amorphous Ti35Si22N43 by r2SCAN (remark: not checked against measurements; a learned potential made the glass) => density 4.00 g/cm³, rough bulk modulus 170 GPa
solid Zn(hfac)2, molecular solid, space group C2/c, 4 f.u. per primitive cell, ordered approximation to the disordered crystal by rev-vdW-DF2 => ρ_calc 2.182 g/cm^3, unit cell dimension along the unique axis 7.447 Å, lowest zone-center optical phonon frequency 11 cm⁻¹
HfO2, tetragonal, S.G. P42/nmc, 25% of cation sites occupied by Zr, zero stress, one Hf24Zr8O64 special quasirandom structure (SQS) by r2SCAN+rVV10 => mass density ρ 9.461 g/cm^3, effective polar phonon frequency ω_eff 162 cm⁻¹
Pca2₁ ZrO2 with Ge on 6.25% of cation sites, the dopants filling neighbouring cation planes one after another along b, Zr30Ge2O64 supercell, cell shape and volume relaxed to zero stress by r2SCAN+rVV10 => mass density ρ 5.983 g/cm^3, effective polar phonon frequency ω_eff 281 cm⁻¹
tetragonal (P42/nmc) ZrO2 with La on 6.25% of the cation sites, compensating vacancies on 1.56% of the O sites and uncompensated vacancies on 3.12% of the O sites, stress-free, one quasi-random Zr30La2O61 cell by r2SCAN+rVV10 => mass density ρ 6.073 g/cm^3, effective polar phonon frequency ω_eff 213 cm⁻¹
Pca21-phase ZrO2 doped with 3.12% Ga and 3.12% Sc (cation-site basis) and containing 1.56% compensating O vacancies (O-site basis), zero stress, one Zr30GaScO63 special quasirandom structure (SQS) by r2SCAN+rVV10 => mass density ρ 5.929 g/cm^3, effective polar phonon frequency ω_eff 297 cm⁻¹
monoclinic (P21/c) HfO2 with Er on 6.25% of the cation sites and compensating vacancies on 1.56% of the O sites, clamped to the polar phase's (111) plane at +2% biaxial strain, in its own lowest orientation, one quasi-random Hf30Er2O63 cell by r2SCAN+rVV10 => mass density ρ 10.363 g/cm^3, effective polar phonon frequency ω_eff 338 cm⁻¹
polar orthorhombic (Pca21) ZrO2 with La on 6.25% of the cation sites and Ta on 6.25% of the cation sites, (001) film at +2% biaxial strain, one quasi-random Zr28La2Ta2O64 cell by r2SCAN+rVV10 => mass density ρ 6.171 g/cm^3, effective polar phonon frequency ω_eff 266 cm⁻¹
t-phase HfO2 (space group P42/nmc) with 6.25 cation% Gd and 6.25 cation% Nb, zero stress, one Hf28Gd2Nb2O64 special quasirandom structure (SQS) by r2SCAN+rVV10 (remark: the tetragonal cell is distorted, and is tetragonal only on average) => mass density ρ 10.111 g/cm^3, effective polar phonon frequency ω_eff 211 cm⁻¹
wz-Ga0.75Sc0.25N with a cation-site B concentration of 16.7%, zero stress, one Ga28Sc12B8N48 special quasirandom structure (SQS) by r2SCAN+rVV10 => mass density ρ 5.111 g/cm^3, effective frequency of polar phonons polarised perpendicular to c 549 cm⁻¹, effective polar phonon frequency parallel to c 460 cm⁻¹
ZrO2:Sn (6.25 cat%) in the monoclinic P21/c phase, zero stress, one Zr30Sn2O64 special quasirandom structure (SQS) by r2SCAN+rVV10 => mass density ρ 5.922 g/cm^3, effective polar phonon frequency ω_eff 348 cm⁻¹
Al2Sc (Fd-3m, No. 227), random substitution of scandium by aluminum, Sc-site fraction 18%, overall site fraction 5.9/100 by PBEsol => ρ_calc 3.00 g/cm^3, ΔV/V0 vs. the defect-free crystal with equal site count (uncertainty ≥ 0.5 percentage points) -1.0 %
polar orthorhombic (Pca21) ZrO2 with Ca on 3.12% of the cation sites and compensating vacancies on 1.56% of the O sites, (111) film at 0% biaxial strain, one quasi-random Zr31CaO63 cell by r2SCAN+rVV10 => mass density ρ 5.902 g/cm^3, effective polar phonon frequency ω_eff 301 cm⁻¹
t-phase ZrO2 (P42/nmc) with 3.12% Ba (cation-site basis) and 1.56% compensating O vacancies (O-site basis), Zr31BaO63 SQS supercell, one configuration, matched to the polar phase's (001) plane at -2% biaxial strain, own lowest-energy orientation by r2SCAN+rVV10 => mass density ρ 6.114 g/cm^3, effective polar phonon frequency ω_eff 206 cm⁻¹
germanium and titanium co-doped Hf0.5Zr0.5O2, monoclinic P21/c polymorph, 6.25% and 6.25% of cation sites respectively, zero stress, one Hf14Zr14Ge2Ti2O64 special quasirandom structure (SQS) by r2SCAN+rVV10 => mass density ρ 7.655 g/cm^3, effective polar phonon frequency ω_eff 326 cm⁻¹
polar o-Hf0.5Zr0.5O2 with 6.25% of the cations replaced by La and 1.56% of the O sites left vacant as compensation, (001) film, εxx = εyy = -2%, single SQS cell (Hf15Zr15La2O63) by r2SCAN+rVV10 => mass density ρ 8.315 g/cm^3, effective polar phonon frequency ω_eff 291 cm⁻¹
Ta2N (P-3m1), randomly placed N vacancies, 6.1 per 100 lattice sites, or 18% of the N sites by PBEsol (remark: a cell changed shape, which a film might not allow) => ρ_calc 15.9 g/cm^3, ΔV/V0 vs. the defect-free crystal with equal site count (uncertainty ≥ 0.5 percentage points) -1.4 %
t-phase HfO2 (space group P42/nmc) with 12.5 cation% La and 6.25 cation% W, zero stress, one Hf26La4W2O64 special quasirandom structure (SQS) by r2SCAN+rVV10 (remark: the tetragonal cell is distorted, and is tetragonal only on average) => mass density ρ 9.779 g/cm^3, effective polar phonon frequency ω_eff 227 cm⁻¹
monoclinic HfO2 of space group P21/c with a cation-site Si fraction of 12.5%, dopants filling adjacent cation planes in sequence normal to the polar phase's b axis, Hf28Si4O64 supercell, cell shape and volume relaxed to zero stress by r2SCAN+rVV10 (remark: the monoclinic phase is strongly distorted) => mass density ρ 9.531 g/cm^3, effective polar phonon frequency ω_eff 341 cm⁻¹
polar orthorhombic (Pca21) HfO2 with Ca on 6.25% of the cation sites and compensating vacancies on 3.12% of the O sites, (111) film at +2% biaxial strain, one quasi-random Hf30Ca2O62 cell by r2SCAN+rVV10 => mass density ρ 9.760 g/cm^3, effective polar phonon frequency ω_eff 277 cm⁻¹
NiSi2 (Fm-3m, No. 225), nitrogen atoms inserted at random interstitial positions, c = 5.8/100 per lattice site by PBEsol (remark: not fully relaxed) => ρ_calc 4.76 g/cm^3, ΔV/V0 vs. the defect-free crystal with equal site count (uncertainty ≥ 0.5 percentage points) 4.5 %
t-phase ZrO2 (space group P42/nmc) with 3.12 cation% Mg and 3.12 cation% Mo, zero stress, one Zr30MgMoO64 special quasirandom structure (SQS) by r2SCAN+rVV10 => mass density ρ 6.002 g/cm^3, effective polar phonon frequency ω_eff 220 cm⁻¹
wz-GaN with a cation-site B concentration of 8.33%, (0001) film, εxx = εyy = +3%, single SQS cell (Ga44B4N48) by r2SCAN+rVV10 => mass density ρ 5.813 g/cm^3, effective frequency of polar phonons polarised perpendicular to c 513 cm⁻¹, effective polar phonon frequency parallel to c 521 cm⁻¹
solid Cu(C7H11N2)(C5H12Si) (C7H11N2 has SMILES CC([NH-])=CC1=NCCC1, C5H12Si has SMILES C=C[Si](C)(C)C), crystalline molecular solid, P21/c symmetry, primitive-cell Z = 4 by rev-vdW-DF2 => ρ_calc 1.348 g/cm^3, unit cell dimension along the unique axis 5.680 Å, lowest zone-center optical phonon frequency 22 cm⁻¹